Computed values

[r2SCAN+rVV10//rev-vdW-DF2] SiHCl3 on F-covered, Si-terminated TiSi2(111) (C54 phase, F coverage 13.2 nm⁻²), 1.36 nm² cell (remark: the same calculation in rev-vdW-DF2 missed its lab check on clean surfaces; the surface itself rearranges; the layer rearranges into a lower form than its reference; the search may have missed a lower arrangement of the layer; may include a further rebuilding of the surface; the layer is metastable): adsorption energy (negative if bound) = -0.41 eV
[optB88-vdW//rev-vdW-DF2] zinc adatom on zinc-precovered rhodium (111) (15.9 × 10¹⁴ preadsorbed atoms/cm²), 1.01 nm² cell (remark: the same calculation in rev-vdW-DF2 missed its lab check on clean surfaces): adsorption energy (negative if bound) = -0.43 eV, change in adsorption energy from the clean surface (positive if weaker) = 1.23 eV
[optB88-vdW//rev-vdW-DF2] MoCp(CO)2(NO) adsorbed on Mo(321) precovered with 10.8 NH per nm², 1.67 nm² cell (remark: the same calculation in rev-vdW-DF2 missed its lab check on clean surfaces; the surface itself rearranges; an adsorbed state may be short-lived; it may split as it lands): adsorption energy (negative if bound) = -1.85 eV
[ωB97M-V//r2SCAN+rVV10] SiH2Cl2 adsorbate on MgO(111) hydroxylated to 13.1 bridging OH per nm², coverage 1.09 per nm², intact (remark: not checked against measurements; at best metastable, as a reacted form is lower in r2SCAN+rVV10; a bond of the surface opens): adsorption energy (negative if bound) = -0.81 eV
[rev-vdW-DF2] CH3 adsorbed on Si-terminated IrSi(011) (axes b < a < c) precovered with 2.5 CH2CHCH2 per nm², 1.57 nm² cell (remark: this method missed its lab check on clean surfaces; the layer rearranges into a higher form than its reference, and a lower one may exist): adsorption energy (negative if bound) = -2.32 eV, change in adsorption energy from the clean surface (positive if weaker) = 0.38 eV
[optB88-vdW//rev-vdW-DF2] CH3 adsorbed on Al-terminated θ-CuAl2(001) precovered with 2.2 Me-amd per nm², 1.83 nm² cell, Me-amd: N,N'-dimethylacetamidinate (remark: the same calculation in rev-vdW-DF2 missed its lab check on clean surfaces; the layer has a lower arrangement that the search missed): adsorption energy (negative if bound) = -2.42 eV
[vdW-DF2] TaCl5 adsorbed on bare Ni(111), coverage 1.20 per nm², intact (remark: the same calculation in r2SCAN+rVV10 missed its lab check): adsorption energy (negative if bound) = -1.11 eV
[rev-vdW-DF2] WCl5 adsorbed on θ-TaN(0001), with a full layer of NH in the places of the next N, coverage 1.12 per nm², intact (remark: not checked against measurements; an idealized termination): adsorption energy (negative if bound) = -1.17 eV
[RPBE//rev-vdW-DF2] CH3C(CH2)CH3 adspecies on the Al termination of Ni2Al3(10-11) (remark: the same calculation in rev-vdW-DF2 missed its lab check): adsorption energy (negative if bound) = -0.64 eV, formation energy (against CH4(g) and H2(g)) = 3.03 eV
[RPBE//rev-vdW-DF2] Ru(CH2CHCHCH2)(CO)3 on Ru(0001) with 7.5 preadsorbed CO per nm², 1.59 nm² cell (remark: the same calculation in rev-vdW-DF2 missed its lab check on clean surfaces): adsorption energy (negative if bound) = 0.78 eV
[optB88-vdW//rev-vdW-DF2] HI adsorbed on the Ir(111) surface precovered with 5.8 × 10^14 I atoms/cm², 1.03 nm² cell (remark: the same calculation in rev-vdW-DF2 missed its lab check on clean surfaces): adsorption energy (negative if bound) = -0.86 eV
[rev-vdW-DF2//r2SCAN+rVV10] SiH3(NMe2) adsorbed on InP(100)-(2×2), ending in P dimers with one H each, coverage 0.72 per nm², intact (remark: not checked against measurements): adsorption energy (negative if bound) = -0.46 eV
[HSE06-D3//r2SCAN+rVV10] Si(OEt)4 adsorbed on bare GaN(10-10), coverage 0.55 per nm², intact (remark: not checked against measurements; partly dissociated, with a bond stretched by over 18%): adsorption energy (negative if bound) = -3.79 eV
[r2SCAN+rVV10] MoO2Cl2 + bare diamond(100)-(2×1) symmetric-dimer system, coverage 0.99 per nm², intact (remark: this method missed its lab check; partly dissociated, with a bond stretched by over 18%): adsorption energy (negative if bound) = -2.93 eV
[RPBE//rev-vdW-DF2] Si2H6 adsorbed on Ni-terminated δ-Ni2Si(100) (axes b < a < c) precovered with 2.9 PF3 per nm², 1.05 nm² cell (remark: the same calculation in rev-vdW-DF2 missed its lab check on clean surfaces; the layer rearranges into a higher form than its reference, and a lower one may exist; it may split as it lands): adsorption energy (negative if bound) = -1.46 eV, change in adsorption energy from the clean surface (positive if weaker) = 0.59 eV
[rev-vdW-DF2//r2SCAN+rVV10] ZnEt2 adsorbed on Ge(110), with one H on each top Ge atom, coverage 0.74 per nm², intact (remark: not checked against measurements): adsorption energy (negative if bound) = -0.41 eV
[ωB97M-V//r2SCAN+rVV10] NF3 on the unhydroxylated clean wz-ZnO(10-10) surface, coverage 0.75 per nm², intact (remark: not checked against measurements; at best metastable, as a reacted form is lower in r2SCAN+rVV10): adsorption energy (negative if bound) = -0.38 eV
[optB88-vdW//rev-vdW-DF2] SiH3CH3 on Si-terminated Mo3Si(110) with 5.9 I atoms per nm² preadsorbed, 1.35 nm² cell (remark: the same calculation in rev-vdW-DF2 missed its lab check on clean surfaces): adsorption energy (negative if bound) = -0.30 eV
[rev-vdW-DF2] methanol adsorbed on clean Au(111), coverage 0.86 per nm², intact (remark: the same calculation in r2SCAN+rVV10 missed its lab check; the real surface's reconstruction is left out): adsorption energy (negative if bound) = -0.36 eV
[RPBE-D3//r2SCAN+rVV10] iPrOH adsorbed on bare rutile TiO2(110), coverage 0.87 per nm², intact (remark: depends on the slab's thickness): adsorption energy (negative if bound) = -1.24 eV
[rev-vdW-DF2//r2SCAN+rVV10] NMe3 adsorbed on bare monoclinic ZrO2(-111), coverage 0.75 per nm², intact: adsorption energy (negative if bound) = -1.26 eV
[optB88-vdW//rev-vdW-DF2] PtF6 adsorbed on Si-terminated PtSi(011) (axes b < a < c) precovered with 3.8 N(CH3)2 per nm², 1.58 nm² cell (remark: the same calculation in rev-vdW-DF2 missed its lab check on clean surfaces; includes a transfer of charge that depends on the cell, and is probably overstated; an adsorbed state may be short-lived; only a state on top of the layer, and a chemisorbed one may have been missed): adsorption energy (negative if bound) = -3.94 eV
[r2SCAN+rVV10 in VASP] WCl5 at the mono-H-terminated Si(110) surface, one H per topmost Si, coverage 0.80 per nm², intact (remark: not checked against measurements): adsorption energy (negative if bound) = -0.45 eV
[r2SCAN+rVV10//rev-vdW-DF2] MoF5/CH3-covered tetragonal MoSi2(112) (Si-terminated, 6.5 CH3/nm²), 1.24 nm² cell (remark: the same calculation in rev-vdW-DF2 missed its lab check on clean surfaces; the surface itself rearranges; the layer rearranges into a higher form than its reference, and a lower one may exist; the layer has a lower arrangement that the search missed; may include a further rebuilding of the surface): adsorption energy (negative if bound) = -1.80 eV, change in adsorption energy from the clean surface (positive if weaker) = 1.61 eV